DFT results

compound & symmetry & case & functional & surface energy γ [J m⁻²] \\
\hline
Ni2GeSi(100) slab & P21 & t_film = 9.3 Å & MACE-MPA-0 (machine-learned potential) & 0.72 \\
PdTeSe(11-20) slab & P3m1 & t_film = 7.8 Å & GGA-PBEsol & 0.84 \\